Q: What does r2SCAN+rVV10 on rescaled rev-vdW-DF2 geometries give for the δ-Ni2Si(100) slab in which one Si atom 3.1 Å below the Ni-terminated surface is replaced by Ir (lattice constants ordered b < a < c) (remark: the same calculation in rev-vdW-DF2 missed its lab check on pure metals; the clean slab may be magnetic; a whole plane shifted sideways, so it may depend on the slab's size)?
A: The formation energy of substitutional Ir on the Si site (referenced to the elemental solids) is 2.82 eV.